- CdIn4P4S (No. 160): r2SCAN+rVV10 shear modulus μ 29.9 GPa, elastic modulus (E) 78.4 GPa, Poisson's ratio 0.31, density 4.75 g/cm³, K 68.8 GPa, elastic anisotropy (universal index) 0.81
- SrMg2Au4Al (R-3m): r2SCAN interband imaginary permittivity ε″ at 0.5 eV 67, interband imaginary permittivity ε″ at 0.75 eV 53, interband imaginary permittivity ε″ at 1 eV 34, interband imaginary permittivity ε″ at 1.25 eV 30, interband imaginary permittivity ε″ at 1.5 eV 25, interband imaginary permittivity ε″ at 2 eV 23
- ScTiFeCo (No. 216): r2SCAN interband imaginary permittivity ε″ at 0.5 eV 23, interband imaginary permittivity ε″ at 0.75 eV 33, interband imaginary permittivity ε″ at 1 eV 35, interband imaginary permittivity ε″ at 1.25 eV 32, interband imaginary permittivity ε″ at 1.5 eV 26, interband imaginary permittivity ε″ at 2 eV 22
- Dy2MgGe2 (No. 127): r2SCAN Dy 5d electron count per atom (filled states) 2.3, mean energy of the filled dysprosium 5d states measured from the Fermi level -2.17 eV, Ge 4s electron count per atom (filled states) 1.4, mean energy of the filled germanium 4s states measured from the Fermi level -8.81 eV, Ge 4p electron count per atom (filled states) 3.2, mean energy of the filled germanium 4p states measured from the Fermi level -2.67 eV
- RbKSiSeS2 (No. 12): r2SCAN+rVV10 hole mass along the b-axis 1.3 m0, hole effective mass at 22° from the c* axis 1.7 m0, [10−1] hole mass 5.7 m0
- Ag3Bi3MnSe8 (No. 166): r2SCAN+rVV10 shear modulus μ 20.4 GPa, elastic modulus (E) 54.5 GPa, Poisson's ratio 0.34, density 7.29 g/cm³, K 55.7 GPa, elastic anisotropy (universal index) 0.32
- Fe3Se4 (No. 80): r2SCAN effective mass of electrons in the (001) plane 2.8 m0, electron effective mass along [001] 4.5 m0
- ZrCu2Zn3 (P63/mmc): r2SCAN volume per atom 14.6 Å3/atom